First-principles data

AsGaSbSr2 in P21/m, #11
functional: r2SCAN+rVV10
L* (CIELAB colour): 62
CIE a*: -2
b* coordinate in CIELAB colour space: -6
CIELAB chroma C*: 7

AlAsBa2Sb in P21/m, #11
functional: r2SCAN+rVV10
L* (CIELAB colour): 61
CIE a*: 0.00
b* coordinate in CIELAB colour space: -5
CIELAB chroma C*: 5